{"formula": "β-InGaO₃", "case": "(100)-oriented surface, 6.4 Å film", "xc": "PBEsol", "surface formation energy [J/m2]": 0.48}
{"formula": "CuBiOTe", "sg": "P4/nmm, tetragonal", "case": "(100)-oriented surface, 10.0 Å film", "xc": "PBE+rVV10L", "remark": "doubtful: it includes the strain energy of another functional's geometry", "surface formation energy [J/m2]": 0.55}
{"formula": "nickel silicide NiSi", "sg": "Pmmn, orthorhombic", "case": "(010)-oriented surface, 16.3 Å film", "xc": "MACE-MPA-0 (machine-learned potential)", "remark": "doubtful", "surface formation energy [J/m2]": 1.66}
{"formula": "cobalt nickel silicide CoNiSi₄", "sg": "R-3m, rhombohedral", "case": "(11-20)-oriented surface, 7.5 Å film", "xc": "MACE-MPA-0 (machine-learned potential)", "surface formation energy [J/m2]": 1.38}
{"formula": "alpha-Ga₂O₃", "case": "(0001)-oriented surface, 4.5 Å film", "xc": "LDA", "remark": "doubtful: it includes the strain energy of another functional's geometry", "surface formation energy [J/m2]": 1.66}
{"formula": "intermetallic TiNi₃Al₂", "sg": "P-3m1, trigonal", "case": "(11-20)-oriented surface, 6.1 Å film", "xc": "MEAM (force field)", "surface formation energy [J/m2]": 1.90}
{"formula": "wurtzite GaAs", "sg": "P6₃mc, hexagonal", "case": "(10-10)-oriented surface, 13.8 Å film", "xc": "rSCAN", "remark": "doubtful: it includes the strain energy of another functional's geometry", "surface formation energy [J/m2]": 0.62, "expt.": "GaAs (zinc-blende, F-43m): surface energy 0.86 J/m² ((110) face)"}
{"formula": "pyrite-type SnO₂", "sg": "Pa-3, cubic", "case": "(001)-oriented surface, 7.7 Å film", "xc": "SevenNet-0 (machine-learned potential)", "surface formation energy [J/m2]": 1.32}
{"formula": "LaGeSn", "sg": "I-4m2, tetragonal", "case": "(100)-oriented surface, 6.5 Å film", "xc": "LDA", "remark": "doubtful: it includes the strain energy of another functional's geometry", "surface formation energy [J/m2]": 0.92}
{"formula": "intermetallic MoIr", "sg": "R-3m, rhombohedral", "case": "(10-10)-oriented surface, 5.5 Å film", "xc": "revPBE", "remark": "doubtful: it includes the strain energy of another functional's geometry", "surface formation energy [J/m2]": 2.75}
{"formula": "intermetallic LaYAl₆", "sg": "P-6m2, hexagonal", "case": "(11-20)-oriented surface, 6.4 Å film", "xc": "r2SCAN", "remark": "doubtful: it includes the strain energy of another functional's geometry", "surface formation energy [J/m2]": 1.26}
{"formula": "bcc Mo", "case": "(111)-oriented surface, 8.1 Å film", "xc": "PET-OMat-S (machine-learned potential)", "surface formation energy [J/m2]": 3.05, "expt.": "Mo (Im-3m): mean surface energy 1.96 J/m² (at melting point)"}
{"formula": "Fe2Ni", "sg": "I4/mmm", "case": "(110) surface, 8.8 Å film", "xc": "PBEsol", "remark": "doubtful: it includes the strain energy of another functional's geometry", "surface formation energy [J/m2]": 2.78}
{"formula": "PtNi3", "sg": "C2/m", "case": "(100) surface, 12.7 Å film", "xc": "PBE", "surface formation energy [J/m2]": 1.79}
{"formula": "cadmium tin telluride CdSnTe₃", "sg": "R3m, rhombohedral", "case": "(11-20)-oriented surface, 4.4 Å film", "xc": "PBEsol", "remark": "doubtful: it includes the strain energy of another functional's geometry", "surface formation energy [J/m2]": 0.22}
{"formula": "monoclinic ZrO2", "sg": "P21/c", "case": "(010) surface, 7.8 Å film", "xc": "MACE-MPA-0+D3(BJ) (machine-learned potential)", "surface formation energy [J/m2]": 2.58, "expt.": "ZrO2 (monoclinic, P21/c): mean surface energy 1.9 J/m² (surface enthalpy, derived from experimental data)"}
{"formula": "titanium platinum silicide TiPtSi₂", "sg": "Pmn2₁, orthorhombic", "case": "(100)-oriented surface, 6.0 Å film", "xc": "PBEsol", "surface formation energy [J/m2]": 1.33}
{"formula": "rock-salt MnO", "sg": "Fm-3m, cubic", "case": "(001)-oriented surface, 8.9 Å film", "xc": "LDA", "remark": "not the ground state; doubtful: it includes the strain energy of another functional's geometry", "surface formation energy [J/m2]": 1.10}
{"formula": "indium aluminum nitride InAlN₂", "sg": "R3m, rhombohedral", "case": "(11-20)-oriented surface, 9.9 Å film", "xc": "PET-MAD-S 1.6 (machine-learned potential)", "surface formation energy [J/m2]": 1.54}
{"formula": "In2GaAlN4", "sg": "P3m1", "case": "(11-20) surface, 8.4 Å film", "xc": "PBE", "surface formation energy [J/m2]": 1.22}
{"formula": "Cd₃SSe₂", "sg": "Immm, orthorhombic", "case": "(001)-oriented surface, 5.9 Å film", "xc": "PET-MAD-S 1.6 (machine-learned potential)", "surface formation energy [J/m2]": 0.68}
{"formula": "NiWO4", "sg": "P2/c", "case": "(001) surface, 4.9 Å film", "xc": "r2SCAN", "remark": "doubtful: it includes the strain energy of another functional's geometry", "surface formation energy [J/m2]": 1.25}
{"formula": "mercury zinc sulfide HgZnS₂", "sg": "P3m1, trigonal", "case": "(11-20)-oriented surface, 5.9 Å film", "xc": "PET-OMat-S (machine-learned potential)", "surface formation energy [J/m2]": 0.21}
{"formula": "intermetallic Lu₂Pd₂In", "sg": "P4/mbm, tetragonal", "case": "(100)-oriented surface, 3.8 Å film", "xc": "LDA (VWN)", "remark": "doubtful: it includes the strain energy of another functional's geometry", "surface formation energy [J/m2]": 1.56}
{"formula": "GaAlN2", "sg": "P3m1", "case": "(11-20) surface, 7.9 Å film", "xc": "PBEsol+D3", "remark": "doubtful: it includes the strain energy of another functional's geometry", "surface formation energy [J/m2]": 2.53}
{"formula": "theta-Al₂O₃", "sg": "C2/m, monoclinic", "case": "(100)-oriented surface, 5.8 Å film", "xc": "PBE+D3", "surface formation energy [J/m2]": 0.87, "expt.": "Al2O3 (phase not stated): mean surface energy 0.905 J/m² (polycrystal)"}
{"formula": "gamma-CsPbI₃", "case": "(010)-oriented surface, 9.8 Å film", "xc": "PET-OMAD-S (machine-learned potential)", "surface formation energy [J/m2]": 0.15}
{"formula": "CdZnTe2", "sg": "R3m", "case": "(11-20) surface, 9.0 Å film", "xc": "PW91", "remark": "doubtful: it includes the strain energy of another functional's geometry", "surface formation energy [J/m2]": 0.19}
{"formula": "iron boride FeB", "sg": "Pnma, orthorhombic", "case": "(001)-oriented surface, 4.0 Å film", "xc": "PET-OMat-S (machine-learned potential)", "surface formation energy [J/m2]": 2.80}
{"formula": "hafnium niobium carbide HfNbC₂", "sg": "P4/mmm, tetragonal", "case": "(110)-oriented surface, 4.5 Å film", "xc": "SevenNet-0 (machine-learned potential)", "surface formation energy [J/m2]": 1.49}
{"formula": "intermetallic NiAuSn₈", "sg": "C222, orthorhombic", "case": "(010)-oriented surface, 22.8 Å film", "xc": "PET-OMat-S (machine-learned potential)", "surface formation energy [J/m2]": 0.29}
{"formula": "white tin (Sn)", "case": "(101)-oriented surface, 5.7 Å film", "xc": "LDA", "surface formation energy [J/m2]": 0.47, "expt.": "Sn (I41/amd): mean surface energy 0.685 J/m² (solid-vapour, at the melting point)"}